Simulation summary

Formula, Symmetry, Theory, Result
SrHgF4, No. 141, r²SCAN+rVV10, lowest optical phonon frequency at Γ 55 1/cm; max. Gamma-point phonon frequency (incl. LO/TO splitting) 376 1/cm
NaHg2O2I, No. 180, r²SCAN+rVV10, lowest optical phonon frequency at Γ 19 1/cm; max. Gamma-point phonon frequency (incl. LO/TO splitting) 633 1/cm
L-antimony(III) oxyfluoride, -, r²SCAN+rVV10, lowest optical phonon frequency at Γ 44 1/cm; max. Gamma-point phonon frequency (incl. LO/TO splitting) 664 1/cm
CaCl2 (calcium chloride), No. 225, r²SCAN+rVV10, lowest optical phonon frequency at Γ 166 1/cm; max. Gamma-point phonon frequency (incl. LO/TO splitting) 285 1/cm
RbPbSb, No. 44, r²SCAN+rVV10, lowest optical phonon frequency at Γ 31 1/cm; max. Gamma-point phonon frequency (incl. LO/TO splitting) 167 1/cm
NbCoPt2, No. 139, r²SCAN+rVV10, lowest optical phonon frequency at Γ 119 1/cm; maximum phonon frequency ω_max at the Gamma point (no NAC) 219 1/cm
Cs2NiF5, P4/mmm, r²SCAN+U, lowest optical phonon frequency at Γ 59 1/cm; maximum phonon frequency ω_max at the Gamma point (no NAC) 581 1/cm
ZnCN2 (zinc cyanamide), No. 119, r²SCAN+D4, lowest optical phonon frequency at Γ 175 1/cm; max. Gamma-point phonon frequency (incl. LO/TO splitting) 2272 1/cm
SbAsCl2F6, No. 59, r²SCAN+D4, lowest optical phonon frequency at Γ 21 1/cm; max. Gamma-point phonon frequency (incl. LO/TO splitting) 689 1/cm
AlSCl, No. 156, r²SCAN+rVV10, lowest optical phonon frequency at Γ 79 1/cm; max. Gamma-point phonon frequency (incl. LO/TO splitting) 618 1/cm
BSF, P3m1, r²SCAN+rVV10, lowest optical phonon frequency at Γ 253 1/cm; max. Gamma-point phonon frequency (incl. LO/TO splitting) 1297 1/cm
Li2AuCl3, No. 166, r²SCAN+rVV10, lowest optical phonon frequency at Γ 62 1/cm; maximum phonon frequency ω_max at the Gamma point (no NAC) 408 1/cm
Co2VGa, No. 225, r²SCAN, lowest optical phonon frequency at Γ 226 1/cm; maximum phonon frequency ω_max at the Gamma point (no NAC) 246 1/cm
elpasolite Rb2KFeF6, -, r²SCAN+U, lowest optical phonon frequency at Γ -56 1/cm; maximum phonon frequency ω_max at the Gamma point (no NAC) 539 1/cm
Cs2LiAcBr6, No. 225, r²SCAN+rVV10, lowest optical phonon frequency at Γ -21 1/cm; max. Gamma-point phonon frequency (incl. LO/TO splitting) 259 1/cm
Cs2MgFe(CN)6 (cesium magnesium hexacyanoferrate(II)), No. 225, r²SCAN+rVV10, lowest optical phonon frequency at Γ 31 1/cm; max. Gamma-point phonon frequency (incl. LO/TO splitting) 2204 1/cm